DFT results

At the HSE06 level, Ga4Na3KTe8 (P422) shows a theoretical band gap including spin-orbit coupling of 0.85 eV.

At the HSE06 level, ReGa23B8N32 (P1) shows a theoretical band gap including spin-orbit coupling of 1.72 eV, a volumetric mass density of 5.78 g/cm³ and an energy above the convex hull of competing phases of 261 meV atom⁻¹.

According to r²SCANh, SnZn15P8N24 (P1) has a theoretical band gap including spin-orbit coupling of 2.12 eV, a volumetric mass density of 5.48 g/cm³ and an energy above the convex hull of competing phases of 70 meV atom⁻¹.

According to HSE06, Zr6Hf6Mg2CaLi18N24 (C2/m) has a theoretical band gap including spin-orbit coupling of 1.99 eV.

At the r²SCANh level, In15GeIrSi7O40 (P1) shows a theoretical band gap including spin-orbit coupling of 1.59 eV.

According to HSE06, Ga8SbAs7 (F-43m) has a theoretical band gap including spin-orbit coupling of 0.78 eV.

According to HSE06, Y8CuSc7O16(O2)8 (Cm) has a theoretical band gap including spin-orbit coupling of 1.73 eV.

According to HSEsol, Ca7Ta16PoO48 (Fmm2) has a theoretical band gap including spin-orbit coupling of 1.94 eV, a volumetric mass density of 7.48 g/cm³ and an energy above the convex hull of competing phases of 95 meV atom⁻¹.

According to r²SCANh, In14Ga13Sb2P27 (R3) has a theoretical band gap including spin-orbit coupling of 1.08 eV, a volumetric mass density of 4.55 g/cm³ and an energy above the convex hull of competing phases of 75 meV atom⁻¹.

According to r²SCANh, Sn5Al12CdO24 (Pm) has a theoretical band gap including spin-orbit coupling of 4.18 eV, a volumetric mass density of 3.91 g/cm³ and an energy above the convex hull of competing phases of 124 meV atom⁻¹.

According to r²SCANh, Ba24NaN8F23 (Cm) has a theoretical band gap including spin-orbit coupling of 0.73 eV, a volumetric mass density of 4.94 g/cm³ and an energy above the convex hull of competing phases of 66 meV atom⁻¹.

At the HSE06 level, Nb8SnSr3O24 (C2) shows a theoretical band gap including spin-orbit coupling of 3.11 eV.

At the HSE06 level, Ta4Tl2O11 (C2/c) shows a theoretical band gap including spin-orbit coupling of 3.10 eV and an energy above the convex hull of competing phases of 26 meV atom⁻¹.

According to HSE06, Y16Ba32LiO48F15 (Cm) has a theoretical band gap including spin-orbit coupling of 1.21 eV.

According to HSE06, Zn9GeF20 (C2/m) has a theoretical band gap including spin-orbit coupling of 4.55 eV, a volumetric mass density of 4.75 g/cm³ and an energy above the convex hull of competing phases of 34 meV atom⁻¹.

At the HSEsol level, Mg15AlTe8Se8 (Cm) shows a theoretical band gap including spin-orbit coupling of 1.38 eV, a volumetric mass density of 3.63 g/cm³ and an energy above the convex hull of competing phases of 68 meV atom⁻¹.

At the HSE06 level, Sr8GeSi7P16 (I-4) shows a theoretical band gap including spin-orbit coupling of 1.86 eV.

According to HSE06, CoGd16Si7O40 (P1) has a theoretical band gap including spin-orbit coupling of 3.01 eV.

At the HSE06 level, UZn14Mg6Te3O32 (C2) shows a theoretical band gap including spin-orbit coupling of 3.49 eV, a volumetric mass density of 5.75 g/cm³ and an energy above the convex hull of competing phases of 33 meV atom⁻¹.

At the HSE06 level, Bi16Ge2Si10O49 (P1) shows a theoretical band gap including spin-orbit coupling of 4.54 eV, a volumetric mass density of 6.63 g/cm³ and an energy above the convex hull of competing phases of 25 meV atom⁻¹.

According to HSEsol, SnAl4Zn7Ag4Te16 (P-4) has a theoretical band gap including spin-orbit coupling of 0.55 eV, a volumetric mass density of 5.51 g/cm³ and an energy above the convex hull of competing phases of 46 meV atom⁻¹.

According to HSE06, Nb4Ta6Ac5Cs5O35 (P4) has a theoretical band gap including spin-orbit coupling of 3.23 eV.

At the HSEsol level, Ga15In16Si2P31 (Pm) shows a theoretical band gap including spin-orbit coupling of 0.54 eV, a volumetric mass density of 4.52 g/cm³ and an energy above the convex hull of competing phases of 50 meV atom⁻¹.

According to r²SCANh, RuTi5Mg24N24 (P1) has a theoretical band gap including spin-orbit coupling of 1.32 eV, a volumetric mass density of 3.29 g/cm³ and an energy above the convex hull of competing phases of 60 meV atom⁻¹.